First-principles data

Calculations on tetragonal Ni4Cu3Al (space group I4/mmm) with EAM (force field) (remark: doubtful: it relaxed to a cell whose proportions differ from the given one's by over 8%) yield an elastic constant C44 of 76.28 GPa, a Poisson's ratio (Hill average) of 0.294, a longitudinal speed of sound in a polycrystal of 4.746 km/s, a transverse speed of sound in a polycrystal of 2.561 km/s and an elastic Debye temperature of 374.1 K.